Simulation summary

clean W(110), ordered monolayer of the phosphonic acid C8H19O3P (R-PO(OH)2 → RPO3H* + ½ H2, R = octyl), 4.04 molecules per nm², 2 per cell / optB88-vdW on rev-vdW-DF2 geometries (remark: not checked against measurements) / ΔE_rxn per molecule (vs uncoated surface + gas, negative if favourable): -3.63 eV
bare m-WO₃(001) surface, ordered monolayer of the thiol C12H26S (R-SH → RS* + H*, R = dodecyl, H* on a surface anion), 1.84 molecules per nm², 1 per cell / r2SCAN+rVV10 on rev-vdW-DF2 geometries (remark: not checked against measurements; protons moved, so the layer isn't quite the equation's product) / ΔE_rxn per molecule (vs uncoated surface + gas, negative if favourable): -1.82 eV
bare Mo(110), ordered monolayer of the phosphonic acid C11H23O3P (R-PO(OH)2 → RPO3H* + ½ H2, R = undec-10-enyl), 4.77 molecules per nm², 1 per cell / rev-vdW-DF2 (remark: not checked against measurements) / ΔE_rxn per molecule (vs uncoated surface + gas, negative if favourable): -3.70 eV / grafting energy per unit area from the vapour onto the ungrafted surface (negative = favourable): -17.6 eV/nm² / φ (uncoated substrate): 4.83 eV
bare Cu(111), ordered monolayer of the phosphonic acid C18H39O3P (R-PO(OH)2 → RPO3H* + ½ H2, R = octadecyl), 4.55 molecules per nm², 1 per cell / optB88-vdW on rev-vdW-DF2 geometries (remark: not checked against measurements) / ΔE_rxn per molecule (vs uncoated surface + gas, negative if favourable): -3.50 eV
bare Ru(0001), ordered monolayer of the amine C4H11N (R-NH2 → RNH2*, R = butyl), 3.97 molecules per nm², 1 per cell / r2SCAN+rVV10 on rev-vdW-DF2 geometries (remark: not checked against measurements) / ΔE_rxn per molecule (vs uncoated surface + gas, negative if favourable): -1.48 eV / φ (uncoated substrate): 5.17 eV
bare m-HfO₂(001) surface, ordered monolayer of the alcohol C8H18O (R-OH → RO* + H*, R = octyl, H* on a surface anion), 3.79 molecules per nm², 1 per cell / BEEF-vdW on rev-vdW-DF2 geometries (remark: not checked against measurements) / ΔE_rxn per molecule (vs uncoated surface + gas, negative if favourable): -1.98 eV
bare anatase TiO2(101), ordered monolayer of the phosphonic acid C12H11O3P (R-PO(OH)2 → RPO3H* + H*, R = biphenyl-4-yl, H* on a surface anion), 2.58 molecules per nm², 1 per cell / rev-vdW-DF2 (remark: not checked against measurements) / ΔE_rxn per molecule (vs uncoated surface + gas, negative if favourable): -2.66 eV / grafting energy per unit area from the vapour onto the ungrafted surface (negative = favourable): -6.9 eV/nm²
clean Co(0001), ordered monolayer of the alkyne C14H26 (R-C≡CH → RCC* + ½ H2, R = dodecyl), 3.81 molecules per nm², 1 per cell / r2SCAN+rVV10 on rev-vdW-DF2 geometries (remark: not checked against measurements) / ΔE_rxn per molecule (vs uncoated surface + gas, negative if favourable): -2.96 eV / φ (uncoated substrate): 5.12 eV
bare Ta(110), ordered monolayer of the carboxylic acid C13H26O2 (R-COOH → RCOO* + ½ H2, R = dodecyl), 5.21 molecules per nm², 2 per cell / optB88-vdW on rev-vdW-DF2 geometries (remark: not checked against measurements; a carboxylate has bent over, and binds through its carbon too) / ΔE_rxn per molecule (vs uncoated surface + gas, negative if favourable): -4.01 eV
bare m-ZrO₂(1̄11) surface, ordered monolayer of the carboxylic acid C11H5F17O2 (R-COOH → RCOO* + H*, R = 1H,1H,2H,2H-perfluorodecyl, H* on a surface anion), 2.25 molecules per nm², 1 per cell / r2SCAN+rVV10 on rev-vdW-DF2 geometries (remark: not checked against measurements) / ΔE_rxn per molecule (vs uncoated surface + gas, negative if favourable): -3.33 eV
clean Au(111), ordered monolayer of the thiol C10H5F17S (R-SH → RS* + ½ H2, R = 1H,1H,2H,2H-perfluorodecyl), 3.43 molecules per nm², 1 per cell / r2SCAN+rVV10 on rev-vdW-DF2 geometries (remark: not checked against measurements; without the metal adatoms that real thiolates bind; without the herringbone reconstruction) / ΔE_rxn per molecule (vs uncoated surface + gas, negative if favourable): -1.48 eV
α-Al₂O₃(0001) hydroxylated to 15.3 bridge-bonded OH per nm², ordered monolayer of the aminosilane C22H49NSi (O-H* + R-SiMe2(NMe2) → O-SiMe2R* + HNMe2, R = octadecyl), 2.56 molecules per nm², 2 per cell / r2SCAN+rVV10 on rev-vdW-DF2 geometries (remark: not checked against measurements) / ΔE_rxn per molecule (vs uncoated surface + gas, negative if favourable): -1.63 eV